DFT results

1. CoPO<sub>4</sub> (Pna2<sub>1</sub>): r2SCAN+U elastic stiffness C11 33.0 GPa, elastic stiffness C12 12.2 GPa, elastic stiffness C13 9.4 GPa, elastic stiffness C22 27.2 GPa, elastic stiffness C23 7.8 GPa, elastic stiffness C33 22.2 GPa
2. Fe2Pd2Au (C2/m): DFT (r2SCAN) elastic stiffness C46 -7.3 GPa